HSE06 run on Y4ZnC2Bi (P-6m2) (remark: doubtful: it includes the strain energy of another functional's geometry) finished: formation energy = -0.50 eV per atom
PET-OMat-S (machine-learned potential) run on rhombohedral Al2CuNi2 (R3m) finished: formation energy = -0.25 eV per atom
BLYP run on tetragonal Zn2Ag4Ca (I4/mmm) (remark: doubtful: it includes the strain energy of another functional's geometry) finished: formation energy = -0.19 eV per atom
PBEsol run on Ag2Sn3SiAs6 (P1) finished: formation energy = 0.02 eV per atom
mBEEF run on orthorhombic GaAlBi2O6 (Pcc2) (remark: doubtful: it includes the strain energy of another functional's geometry) finished: formation energy = -1.99 eV per atom
LDA run on tetragonal In4AsSb3 (I-42m) (remark: doubtful: it includes the strain energy of another functional's geometry) finished: formation energy = -0.10 eV per atom
HSE06 run on rhombohedral Pd3S2 (R32) (remark: doubtful: it includes the strain energy of another functional's geometry) finished: formation energy = -0.30 eV per atom
r²SCAN+SOC run on tetragonal Cd3BeTe4 (I-42m) (remark: doubtful: it includes the strain energy of another functional's geometry) finished: formation energy = -0.51 eV per atom
WC run on hexagonal In3AgPt2Y3 (P-62m) (remark: doubtful: it includes the strain energy of another functional's geometry) finished: formation energy = -0.88 eV per atom
WC run on hexagonal GaPdLa (P-6m2) finished: formation energy = -0.81 eV per atom
PBEsol run on tetragonal GaAuAgTi (P4/nmm) finished: formation energy = -0.18 eV per atom
optB86b-vdW run on LaZrPd2Sb2 (P-3m1) (remark: doubtful: it includes the strain energy of another functional's geometry) finished: formation energy = -0.93 eV per atom
MACE-MPA-0 (machine-learned potential) run on orthorhombic Mo6Ti (Fmmm) finished: formation energy = -0.04 eV per atom
r2SCAN run on monoclinic AgSbSe3 (C2/m) finished: formation energy = -0.15 eV per atom
r2SCAN run on monoclinic W2O3I4 (C2/m), 2D form, layer count 1 (remark: doubtful: it includes the strain energy of another functional's geometry) finished: formation energy = -1.24 eV per atom
BEEF-vdW run on orthorhombic Al2ZnNiIr2Zr3 (Amm2) (remark: doubtful: it includes the strain energy of another functional's geometry) finished: formation energy = -0.75 eV per atom